Calculated properties

ScNbO4 in I4_1/a, no. 88 by RPA@r2SCAN -> formation energy -3.26 eV/atom
RuAlC in P2_1/m, no. 11 by mBEEF (remark: doubtful: it includes the strain energy of another functional's geometry) -> formation energy 0.34 eV/atom